According to PBEsol at r2SCAN's lattice, the N$_{O}$-N$_{O}$ complex in argutite (GeO$_{2}$) (q = +2, point group C1) has a d(N–N) at the defect of 1.232 Å.